Computed values

| compound | symmetry | system | theory | static dielectric constant | experimental value |
|---|---|---|---|---|---|
| zinc-blende MgO | - | - | DFT (LDA) | 5.7 | MgO (Fm-3m): static permittivity 9.8 (bulk) |
| 3R-MoS₂ | R3m | (0001) biaxial strain, ε = -0.5% | PBE+D3(BJ) | 13.1 | unstrained MoS2 (2H, P63/mmc): static permittivity 15.4 (in the basal plane, infrared reflectivity) |